With G0W0@ωB97X-D3(BJ)//ωB97X-D3(BJ), we obtain for gaseous RhO (name: rhodium monoxide) (remark: not checked against measurements) a binding energy of occupied level 1, counted from the highest, with levels of like energy grouped of 8.5 eV, a binding energy of occupied level 2, counted from the highest, with levels of like energy grouped of 8.7 eV, a binding energy of occupied level 3, counted from the highest, with levels of like energy grouped of 9.4 eV, a binding energy of occupied level 4, counted from the highest, with levels of like energy grouped of 10.0 eV, a binding energy of occupied level 5, counted from the highest, with levels of like energy grouped of 11.3 eV and a binding energy of occupied level 6, counted from the highest, with levels of like energy grouped of 12.5 eV.

Calculations on gaseous TiCpCl2 (name: dichloro(cyclopentadienyl)titanium) with G0W0@ωB97X-D3(BJ)//ωB97X-D3(BJ) (remark: not checked against measurements) yield a binding energy of occupied level 1, counted from the highest, with levels of like energy grouped of 8.2 eV, a binding energy of occupied level 2, counted from the highest, with levels of like energy grouped of 9.7 eV, a binding energy of occupied level 3, counted from the highest, with levels of like energy grouped of 10.1 eV, a binding energy of occupied level 4, counted from the highest, with levels of like energy grouped of 11.5 eV, a binding energy of occupied level 5, counted from the highest, with levels of like energy grouped of 11.7 eV and a binding energy of occupied level 6, counted from the highest, with levels of like energy grouped of 12.2 eV.

With G0W0@ωB97X-D3(BJ)//ωB97X-D3(BJ), we obtain for gaseous Si(SiMe3)Cl2 (name: dichloro(trimethylsilyl)silicon) (remark: not checked against measurements) a binding energy of occupied level 1, counted from the highest, with levels of like energy grouped of 8.0 eV, a binding energy of occupied level 2, counted from the highest, with levels of like energy grouped of 10.2 eV, a binding energy of occupied level 3, counted from the highest, with levels of like energy grouped of 10.7 eV, a binding energy of occupied level 4, counted from the highest, with levels of like energy grouped of 11.4 eV, a binding energy of occupied level 5, counted from the highest, with levels of like energy grouped of 11.5 eV and a binding energy of occupied level 6, counted from the highest, with levels of like energy grouped of 11.7 eV.

Calculations on gaseous Zr(OMe)3(OSiMe3) (name: trimethoxo(trimethylsiloxo)zirconium) with G0W0@ωB97X-D3(BJ)//ωB97X-D3(BJ) (remark: not checked against measurements) yield a binding energy of occupied level 1, counted from the highest, with levels of like energy grouped of 10.0 eV, a binding energy of occupied level 2, counted from the highest, with levels of like energy grouped of 10.0 eV, a binding energy of occupied level 3, counted from the highest, with levels of like energy grouped of 10.4 eV, a binding energy of occupied level 4, counted from the highest, with levels of like energy grouped of 10.6 eV, a binding energy of occupied level 5, counted from the highest, with levels of like energy grouped of 11.0 eV and a binding energy of occupied level 6, counted from the highest, with levels of like energy grouped of 12.1 eV.

Calculations on gaseous NbBr (name: niobium monobromide) with G0W0@ωB97X-D3(BJ)//ωB97X-D3(BJ) (remark: not checked against measurements) yield a binding energy of occupied level 1, counted from the highest, with levels of like energy grouped of 7.3 eV, a binding energy of occupied level 2, counted from the highest, with levels of like energy grouped of 7.3 eV, a binding energy of occupied level 3, counted from the highest, with levels of like energy grouped of 7.7 eV, a binding energy of occupied level 4, counted from the highest, with levels of like energy grouped of 7.9 eV, a binding energy of occupied level 5, counted from the highest, with levels of like energy grouped of 10.3 eV and a binding energy of occupied level 6, counted from the highest, with levels of like energy grouped of 10.6 eV.

Calculations on gaseous GeEt3Cl (name: chlorotriethylgermane) with G0W0@ωB97X-D3(BJ)//ωB97X-D3(BJ) yield a binding energy of occupied level 1, counted from the highest, with levels of like energy grouped of 10.1 eV, a binding energy of occupied level 2, counted from the highest, with levels of like energy grouped of 11.4 eV, a binding energy of occupied level 3, counted from the highest, with levels of like energy grouped of 11.7 eV, a binding energy of occupied level 4, counted from the highest, with levels of like energy grouped of 12.7 eV, a binding energy of occupied level 5, counted from the highest, with levels of like energy grouped of 13.0 eV and a binding energy of occupied level 6, counted from the highest, with levels of like energy grouped of 13.2 eV.

Calculations on gaseous SnMe(vinyl) (name: methyl(vinyl)tin) with G0W0@ωB97X-D3(BJ)//ωB97X-D3(BJ) yield a binding energy of occupied level 1, counted from the highest, with levels of like energy grouped of 8.2 eV.

With G0W0@ωB97X-D3(BJ)//ωB97X-D3(BJ), we obtain for gaseous TiCl3(OSiMe3) (name: trichloro(trimethylsiloxo)titanium) (remark: not checked against measurements) a binding energy of occupied level 1, counted from the highest, with levels of like energy grouped of 11.2 eV, a binding energy of occupied level 2, counted from the highest, with levels of like energy grouped of 11.4 eV, a binding energy of occupied level 3, counted from the highest, with levels of like energy grouped of 11.8 eV, a binding energy of occupied level 4, counted from the highest, with levels of like energy grouped of 12.5 eV, a binding energy of occupied level 5, counted from the highest, with levels of like energy grouped of 13.0 eV and a binding energy of occupied level 6, counted from the highest, with levels of like energy grouped of 13.4 eV.